Simulation summary

| crystal | symmetry | system | method | remark | result |
|---|---|---|---|---|---|
| Mo(110) slab with a p(2×1) array of O adatoms in threefold-coordinated hollows (½ monolayer) | - | C atom (bonded to 3 H and Hf, and to 2 Mo of the surface) of intact adsorbed HfCp2Me2, coverage 0.89 per nm² | RPBE ΔSCF on r2SCAN+rVV10 geometries | not checked against measurements; at best metastable, as a reacted form is lower | core-level C 1s binding-energy shift (relative to C bonded to 3 H and Hf in gaseous HfCp2Me2, after adding the adsorbate-free surface's work function) 1.07 eV |
| B₂LuRu₃ | P6/mmm, hexagonal | r2SCAN structure | r2SCAN + Boltzmann transport with a constant mean free path | this method missed its lab check; the bands' parts of the mean Hall coefficient nearly cancel, so unequal scattering could change even its sign | ordinary weak-field Hall coefficient at 295 K (negative if electron-like) (field along a) 0.228 ×10⁻¹⁰ m³/C; ordinary weak-field Hall coefficient at 295 K (negative if electron-like) (field along c) 1.49 ×10⁻¹⁰ m³/C; ordinary weak-field Hall coefficient at 295 K (negative if electron-like) (averaged over directions) 0.647 ×10⁻¹⁰ m³/C |
| CH3CHCH2 adsorbed on Rh(211) | - | - | optB88-vdW//rev-vdW-DF2 | the same calculation in rev-vdW-DF2 missed its lab check on binding energies | harmonic free energy of adsorption at 10 Pa (200 °C) -0.38 eV; harmonic free energy of adsorption at 10 Pa (300 °C) -0.12 eV; harmonic free energy of adsorption at 10 Pa (400 °C) 0.14 eV |
| non-polar Pbcn-phase HfO₂:Si (3.12% cation-site substitution) with uncompensated vacancies on 1.56% of the O sites | - | stress-free, one quasi-random Hf31SiO63 cell | r2SCAN+rVV10 | not checked against measurements | energy relative to the polar Pca21 phase 74.0 meV per formula unit |
| amorphous Al2O3 with 7.2 OH per nm² | - | reaction [C6H6N]* + Mo(MeCp)(CO)2(NO) → [C6H6N]Mo(MeCp)(CO)(NO)* + CO (Mo(MeCp)(CO)2(NO) = dicarbonyl(methylcyclopentadienyl)(nitrosyl)molybdenum) at a full inhibitor layer of aniline (bound by aniline + OH* → C6H6N* + H2O; 4.5 per nm²), 1.11 nm² cell | optB88-vdW//r2SCAN+rVV10 | not checked against measurements; from a constrained structure, not a true saddle; one patch of a glass that a learned potential made; the slab has a lower form | transition-state energy (relative to the separated reactants) 4.06 eV; activation barrier (from the adsorbed state) 4.82 eV |
| elementary step CH₃C(C)CH* + * → CH₃C(C)C* + H* on Ir(111) | - | - | RPBE//rev-vdW-DF2 | not checked against measurements | reaction energy (each species adsorbed separately) 0.40 eV |
| diamond cubic Si | Fd-3m | Te on Si's site, charge 0 | DFT-r2SCAN | such values missed their lab check; one k-point can split like atoms by about 0.3 eV; the frozen core may make Si's shifts 10 to 20% too large | initial-state Si 2p binding-energy shift from the perfect crystal (one atom 2.6 Å from the defect's centre) 0.67 eV; initial-state Si 2p binding-energy shift from the perfect crystal (mean over 3 atoms 2.7 Å from the defect's centre) 0.48 eV; initial-state Si 2p binding-energy shift from the perfect crystal (mean over 9 atoms 3.9 Å from the defect's centre, the lower in value of 2 sorts there) 0.12 eV; initial-state Si 2p binding-energy shift from the perfect crystal (mean over 3 atoms 3.9 Å from the defect's centre, the higher in value of 2 sorts there) 0.17 eV |
| Gd-Nb co-doped m-Hf₀.₅Zr₀.₅O₂ (P21/c), 12.5 cat% Gd and 12.5 cat% Nb | - | stress-free, one quasi-random Hf12Zr12Gd4Nb4O64 cell | DFT-HSE06 | not checked against measurements | shortest edge of the pseudocubic cell 5.165 Å; middle edge of the pseudocubic cell 5.211 Å; longest edge of the pseudocubic cell 5.352 Å |
| clean bixbyite In₂O₃(111) | - | reaction InCl3* + TMEDA(g) → InCl3(TMEDA)* (TMEDA = tetramethylethylenediamine) at a top In atom (originally bonded to 5 O), 1.78 nm² cell | r2SCAN+rVV10 | not checked against measurements; a state may be metastable; the last uptake includes an O atom's return to its site | reaction energy of the ligand's uptake -1.83 eV |
| BN | F-43m | vacancy of N, in its lowest form at each charge | DFT-HSE06 | a charge isn't stable at this strain; not checked against measurements | transition level above the valence band top at +2% biaxial strain in the (001) plane in the most favourable orientation (+1/0) 4.350 eV |
| extra Mo atom in phosphosilicate glass with one P to eight Si | - | charge +1, Fermi level at mid-gap, mean over cells' lowest sites | r2SCAN+rVV10 on r2SCAN geometries | not checked against measurements; the glass is a bond-switching model | solution energy (against bulk Mo) 3.39 eV; solution energy (against a free Mo atom) -2.60 eV |
| CHNH(ads) → HCN(ads) + H(ads) on NiSi(010) (Ni/Si termination, b < a < c) | - | - | r2SCAN+rVV10//rev-vdW-DF2 | not checked against measurements | reaction energy (each species adsorbed separately) 0.20 eV |
| gas-phase dissociative electron attachment e⁻ + SnMe2Cl2 → SnMeCl2⁻ + CH3 | - | - | CCSD(T)//ωB97X-D3(BJ) | not checked against measurements | thermochemical threshold energy at 0 K -0.22 eV |
| gaseous SiH2(OH)⁻ | - | singlet, anion of: dihydrido(hydroxo)silicon | ωB97X-D3(BJ) | - | zero-point energy 0.743 eV; lowest harmonic wavenumber 332 cm-1; highest harmonic wavenumber 3898 cm-1 |
| Mo on Hf's site in a stack of monoclinic HfO2(010) between Mo(110) electrodes with 5.6 more O per nm² | - | 3.2 Å from the electrode's outer plane at interface 1, in the monoclinic HfO2, at a site bonded to 7 O, 9.4×10¹³ per cm² | DFT-r2SCAN | one site in one model; not checked against measurements | formation energy at the electrode's Fermi level (against bcc Mo and hcp Hf) 5.53 eV |
| amorphous HfO₂ with 6.7 OH/nm² | - | tricarbonyl(trimethylenemethane)ruthenium adsorbed on a full inhibitor layer of butylphosphonic acid (bound by BuPO3H2 + OH* → PC4H10O3* + H2O; 3.3 per nm²), 1.19 nm² cell | rev-vdW-DF2//r2SCAN+rVV10 | not checked against measurements; one patch of a glass that a learned potential made | molecular adsorption energy (negative if bound) -0.53 eV |
| Σ11 (441)/(-2-25)[1-10] asymmetric tilt grain boundary in bcc Ta | - | - | DFT-r2SCAN | this method missed its lab check; may depend on the cell's size | grain boundary energy 1.458 J/m²; excess volume per area 0.15 Å |
| the aqueous cleavage of the Si-O bond of Si(OH)2F-OSiH3 (a cluster model of SiO2) by OH⁻ | - | 1 further explicit water, etchant at 1 mol/L, associative path | DLPNO-CCSD(T)/CBS//B3LYP-D4 plus ωB97M-V/SMD solvation | this method missed its lab check; with so few waters the separated reactants lie too high, so the etchant seems too reactive | Gibbs energy of the reactant complex relative to the separated reactants (25 °C) -42.9 kJ/mol; Gibbs energy of the first transition state relative to the separated reactants (Si-O forms and H transfer, 25 °C) 9.7 kJ/mol; Gibbs energy of the intermediate relative to the separated reactants (adduct, 25 °C) -53.9 kJ/mol; Gibbs energy of the second transition state relative to the separated reactants (Si-O breaks, 25 °C) -15.9 kJ/mol; Gibbs energy of the product complex relative to the separated reactants (25 °C) -37.7 kJ/mol |
| Al₃Cu₂ | P3̄m1, trigonal | Cuᵢ center | DFT-r2SCAN | this method missed its lab check on diffusion in compounds; a lower path may exist | migration barrier (along c) 1.90 eV; activation energy of diffusion, formation plus migration (along c, stoichiometric crystal at 300 °C) 2.31 eV |
| vapor-phase CH₃OH addition to MoO₂F₂ producing MoO(CH₃O)(OH)F₂ | - | - | ωB97M-V//ωB97X-D3(BJ) | not checked against measurements | activation enthalpy at 298 K (from separated reactants, singlet path) 45.6 kJ/mol |
| amorphous multicomponent oxide with In, Ga and Zn cations in a mole ratio of 1:1:2 | - | O atom (bonded to 2 In and 1 Ga at 1.81 to 2.10 Å), defect-free, quenched sample 6 | HSE06 on r2SCAN geometries | such values missed their lab check; a learned potential made the glass | quadrupole coupling C_Q of ¹⁷O 4.64 MHz |
| O vacancy near the interface of amorphous Al₂O₃ on the (001) surface of bixbyite In₂O₃ | - | 4.7 Å into the bixbyite In2O3 from interface 1, total charge +2, reaction: H in the O vacancy + H on a nearby anion → the vacancy + H2 | HSE06 + transition-state theory with a kT/h prefactor | one path at one site in one model; the H2 is bound to the site; not checked against measurements | log10 of the zero-point-corrected forward rate per second (at 125 °C) 1.7; log10 of the zero-point-corrected forward rate per second (at 400 °C) 6.5 |
| gas-phase FeOCl fragmenting into FeCl and atomic oxygen | - | - | r2SCAN-D4//ωB97X-D3(BJ) | not checked against measurements; a ground state's spin is unsure | bond dissociation energy at 0 K 5.08 eV |
| quartz-type germanium dioxide | - | Al_Ge center | DD-RSH-CAM | the host's gap may be too wide; this method missed its lab check | transition level above valence band (0/-1) 3.50 eV; transition level below conduction band (0/-1) 5.17 eV |
| Cs atom dissolved interstitially in amorphous Si₃N₄ | - | charge +1, Fermi level at mid-gap, mean over cells' lowest sites | r2SCAN+rVV10 on r2SCAN geometries | not checked against measurements; a learned potential made the glass; the guest binds to a flaw of the glass in some cells; the glass settled further in some cells | solution energy (against bulk Cs) 0.77 eV; solution energy (against a free Cs atom) 0.01 eV |
| hexagonal gallium nitride | - | Si_N center, net spin 2 μB at charge +1 and 1 μB at charge 0 | DFT-r2SCAN | one charge is never the lowest (negative U); the same atoms are lower as another defect; the carrier changes its orbital on the way; from an extrapolated curve; such barriers missed their lab check, and real ones can be far lower | classical capture barrier from the configuration-coordinate curves (electron capture at charge +1) 0.66 eV; classical capture barrier from the configuration-coordinate curves (hole capture at charge 0) 0.04 eV |
| polar orthorhombic (Pca21) HfO₂ with La on 6.25% of the cation sites and Nb on 6.25% of the cation sites | - | stress-free, one quasi-random Hf28La2Nb2O64 cell | r2SCAN+rVV10 | - | mean Bader charge of La 2.15 e; mean Bader charge of Hf 2.73 e; mean Bader charge of Nb 2.87 e; mean Bader charge of O -1.35 e |
| amorphous indium-zinc oxide (5:1 In:Zn) | - | In atom (bonded to 6 O; to 5 O without the defect; 2.84 Å from the defect) at interstitial H (charge -1; as a hydroxyl; nearest metals In at 2.7 Å, In at 2.8 Å, In at 2.8 Å, In at 2.8 Å and In at 2.9 Å) | DFT-r2SCAN | not checked against measurements; a learned potential made the glass; metals trap two of the electrons, and in HSE06 such forms are almost never as stable as charge +1; includes a lasting rearrangement of the glass; without the cell's charged background, about 0.2 eV higher per unit of positive charge; with the core hole its sign may differ | initial-state In 1s binding-energy shift (relative to its element's mean in the defect-free film) 0.00 eV; initial-state In 1s binding-energy shift (relative to the same atom without the defect) 0.01 eV |
| amorphous multicomponent oxide with In, Ga and Zn cations in a mole ratio of 5:1:6 | - | O atom (bonded to 2 In and 2 Zn; to 1 In and 3 Zn without the defect; 2.29 Å from the defect) at an O vacancy holding one H (charge -1; as H on metal; the missing O was bonded to 1 In and 3 Zn; nearest metals Zn at 1.6 Å, Zn at 1.8 Å, In at 2.0 Å, Zn at 2.2 Å and Zn at 3.1 Å) | DFT-r2SCAN | not checked against measurements; a learned potential made the glass; it may ionize in a larger cell; metals trap two of the electrons, and in HSE06 such forms are almost never as stable as charge +1; without the cell's charged background, about 0.2 eV higher per unit of positive charge; with the core hole its sign may differ | initial-state O 1s binding-energy shift (relative to its element's mean in the defect-free film) -0.55 eV; initial-state O 1s binding-energy shift (relative to the same atom without the defect) -0.12 eV |
| ordered Hf₀.₅Zr₀.₅O₂ | Pc, monoclinic | F_O–N_O complex, polar orthorhombic phase, Hf and Zr in alternate (001) planes, charge +2, at a 3-fold site of O, C1 symmetry, local vibrational mode: the only one | RPBE at r2SCAN's lattice | its lab check passed, but had no case like this; the structure may be metastable in r2SCAN; may lie within the host's longitudinal optical band | harmonic wavenumber 782 cm-1 |
| *CH₃N(CH₂)CH₂CHN(CH₃)CH₃ → *CH₃N(CH₂)CH₂CHN(CH₂)CH₃ + *H on the Co/Si-terminated CoSi(100) facet | - | - | rev-vdW-DF2 | - | C-H distance in the transition state (breaking bond) 1.63 Å; magnitude of the transition state's imaginary frequency (rigid slab) 573 cm-1; net Bader charge on the adsorbate in the transition state -0.71 e; zero-point correction to the forward barrier -0.18 eV |
| Σ33 (118)[1-10] symmetric tilt grain boundary in bcc W | - | - | DFT-r2SCAN | - | shortest W-W distance 2.62 Å |